First-principles data

At the WC level, CaAlIn<sub>5</sub> (space group #123) shows a N(E) within ~0.2 eV of E<sub>F</sub> of 0.369 states/eV per atom.

According to BEEF-vdW, HfCo<sub>2</sub>Ag (space group #123) (cell parameters taken from HfCo<sub>2</sub>Cu) has a N(E) within ~0.2 eV of E<sub>F</sub> of 0.725 states/eV per atom, a Fermi velocity averaged over the Fermi surface of 2.212 10⁵ m/s, a spin polarisation in the vicinity of the Fermi level of -82.18 % and a largest local spin magnetic moment μ<sub>spin</sub> of 0.520 Bohr magnetons.

According to PBEsol, Ge<sub>2</sub>Si<sub>5</sub>C (space group #35) has a N(E) within ~0.2 eV of E<sub>F</sub> of 0.066 states/eV per atom.

At the r2SCAN level, Ti<sub>2</sub>CSi MAX phase (remark: doubtful) shows a N(E) within ~0.2 eV of E<sub>F</sub> of 0.371 states/eV per atom.

According to SCAN+rVV10, fluorite-type CoSi<sub>2</sub> (space group #225) ((111) biaxial strain, ε = +2%) has a N(E) within ~0.2 eV of E<sub>F</sub> of 0.334 states/eV per atom, a Fermi velocity averaged over the Fermi surface of 7.610 10⁵ m/s, an E(ε) − E(0) of 10.55 meV per atom and a mean in-plane stress (negative in compression) of 6.424 GPa.

According to PBEsol, SnFe3Ge2 (space group P6/mmm) has a N(E) within ~0.2 eV of E<sub>F</sub> of 1.069 states/eV per atom, a spin polarisation in the vicinity of the Fermi level of -65.33 %, a G<sub>H</sub> of 70.84 GPa, a Young's modulus E in the Hill approximation of 185.6 GPa, a single-crystal elastic constant C11 of 268.9 GPa and a single-crystal elastic constant C12 of 161.5 GPa.

According to mTASK, Ba<sub>4</sub>Cu<sub>2</sub>Sb<sub>3</sub>P (space group #8) has a N(E) within ~0.2 eV of E<sub>F</sub> of 0.517 states/eV per atom.

According to LDA, ZrNbCSi (space group P-3m1) has a N(E) within ~0.2 eV of E<sub>F</sub> of 0.385 states/eV per atom.

According to PBEsol, Mo2GeSi3 (space group Pmm2) (on the lattice of Ti2GeSi3) has a N(E) within ~0.2 eV of E<sub>F</sub> of 0.347 states/eV per atom, a Drude ħω_p (rms average over x, y and z) of 3.752 eV and a direction-averaged ρλ of 17.12 10⁻¹⁶ Ω m².

At the PBEsol level, BaMgPd<sub>2</sub>Cd<sub>2</sub> (space group #164) (cell parameters taken from BaMgPd<sub>2</sub>Zn<sub>2</sub>) shows a N(E) within ~0.2 eV of E<sub>F</sub> of 0.377 states/eV per atom.

At the optB88-vdW level, WNi4 (space group I4/m) (-1% uniaxial strain along [100]) shows a N(E) within ~0.2 eV of E<sub>F</sub> of 0.920 states/eV per atom.

At the PBEsol level, Nb2As (space group I4/mmm) shows a N(E) within ~0.2 eV of E<sub>F</sub> of 0.708 states/eV per atom.

According to r2SCAN, Hf4ZnP (space group I422) has a N(E) within ~0.2 eV of E<sub>F</sub> of 0.753 states/eV per atom, a Drude ħω_p (rms average over x, y and z) of 3.120 eV, an in-plane Drude plasma frequency of 2.846 eV, a ħω_p,c of 3.605 eV, a direction-averaged ρλ of 15.36 10⁻¹⁶ Ω m² and a ρ<sub>0λ</sub> within the basal plane of 17.40 10⁻¹⁶ Ω m².

At the HSE06 level, ZrGa<sub>2</sub>Al (space group #119) shows a N(E) within ~0.2 eV of E<sub>F</sub> of 0.248 states/eV per atom, a Fermi velocity averaged over the Fermi surface of 8.313 10⁵ m/s, a G<sub>H</sub> of 86.89 GPa, a Young's modulus E in the Hill approximation of 206.3 GPa, a single-crystal elastic constant C11 of 199.2 GPa and a single-crystal elastic constant C12 of 98.24 GPa.

At the SG4 level, Ti<sub>3</sub>Ag<sub>2</sub>Ga (space group #123) shows a N(E) within ~0.2 eV of E<sub>F</sub> of 1.067 states/eV per atom.

At the LDA level, Mg<sub>2</sub>ZnAl (space group #194) shows a N(E) within ~0.2 eV of E<sub>F</sub> of 0.373 states/eV per atom.

At the vdW-DF3-opt1 level, Au<sub>7</sub>Cu (space group #225) shows a N(E) within ~0.2 eV of E<sub>F</sub> of 0.306 states/eV per atom, a G<sub>H</sub> of 29.66 GPa, a Young's modulus E in the Hill approximation of 83.91 GPa, a single-crystal elastic constant C11 of 186.7 GPa, a single-crystal elastic constant C12 of 152.8 GPa and a single-crystal elastic constant C44 of 43.14 GPa.

At the r2SCAN level, Zn<sub>2</sub>Cu (space group #129) shows a N(E) within ~0.2 eV of E<sub>F</sub> of 0.205 states/eV per atom.

At the OFR2 level, CoAl<sub>2</sub> (space group #225) shows a N(E) within ~0.2 eV of E<sub>F</sub> of 0.626 states/eV per atom and a Fermi velocity averaged over the Fermi surface of 5.658 10⁵ m/s.

At the r2SCAN level, RhCoAl<sub>2</sub> (space group #225) shows a N(E) within ~0.2 eV of E<sub>F</sub> of 0.338 states/eV per atom, a Fermi velocity averaged over the Fermi surface of 4.040 10⁵ m/s, a G<sub>H</sub> of 110.2 GPa, a Young's modulus E in the Hill approximation of 280.4 GPa, a single-crystal elastic constant C11 of 315.6 GPa and a single-crystal elastic constant C12 of 150.3 GPa.

According to r2SCAN, NbAgCo<sub>4</sub> (space group #216) has a N(E) within ~0.2 eV of E<sub>F</sub> of 1.020 states/eV per atom, a spin polarisation in the vicinity of the Fermi level of -59.17 % and a largest local spin magnetic moment μ<sub>spin</sub> of 1.772 Bohr magnetons.

At the WC level, Ti3TaIr2 (space group Cmmm) shows a N(E) within ~0.2 eV of E<sub>F</sub> of 0.582 states/eV per atom.

At the r2SCAN level, Ba2Fe2Rh2BiAs3 (space group C2) shows a N(E) within ~0.2 eV of E<sub>F</sub> of 0.516 states/eV per atom.

According to LDA, Ti<sub>3</sub>S<sub>2</sub>Se<sub>4</sub> (space group #164) has a N(E) within ~0.2 eV of E<sub>F</sub> of 0.313 states/eV per atom, a G<sub>H</sub> of 35.71 GPa, a Young's modulus E in the Hill approximation of 87.37 GPa, a single-crystal elastic constant C11 of 136.7 GPa, a single-crystal elastic constant C12 of 30.18 GPa and a single-crystal elastic constant C13 of 22.22 GPa.

At the LDA level, NbWIrCu (space group Pmm2) shows a N(E) within ~0.2 eV of E<sub>F</sub> of 0.629 states/eV per atom and a Fermi velocity averaged over the Fermi surface of 4.235 10⁵ m/s.

At the WC level, CuSn<sub>2</sub> (space group #225) (cell parameters taken from PdSn<sub>2</sub>) (remark: doubtful) shows a N(E) within ~0.2 eV of E<sub>F</sub> of 0.517 states/eV per atom and a Fermi velocity averaged over the Fermi surface of 10.60 10⁵ m/s.

At the r2SCAN level, Sc<sub>2</sub>TeS (space group #194) ((0001) biaxial strain, ε = -1.2%) shows a N(E) within ~0.2 eV of E<sub>F</sub> of 0.330 states/eV per atom, an E(ε) − E(0) of 2.724 meV per atom and a mean in-plane stress (negative in compression) of -1.793 GPa.

According to r2SCAN, MnP-type IrSi (space group #62) (remark: doubtful: the average over energy may be far from the value at the Fermi level itself, and can even change the other way) has a N(E) within ~0.2 eV of E<sub>F</sub> of 0.423 states/eV per atom.

At the r2SCAN-L level, Al<sub>2</sub>RuPd (space group #225) shows a N(E) within ~0.2 eV of E<sub>F</sub> of 0.357 states/eV per atom.

According to HSE06, VWB<sub>2</sub> (space group #38) (under 10 GPa pressure) has a N(E) within ~0.2 eV of E<sub>F</sub> of 0.325 states/eV per atom and a Fermi velocity averaged over the Fermi surface of 6.271 10⁵ m/s.

At the HSE06 level, TiNiGa (space group #189) ((10-10) biaxial strain, ε = -1%) shows a N(E) within ~0.2 eV of E<sub>F</sub> of 0.373 states/eV per atom, an E(ε) − E(0) of 2.266 meV per atom and a mean in-plane stress (negative in compression) of -2.690 GPa.

At the PBEsol level, SnSi<sub>4</sub> (space group #166) (cell parameters taken from GeSi<sub>4</sub>) shows a N(E) within ~0.2 eV of E<sub>F</sub> of 0.106 states/eV per atom.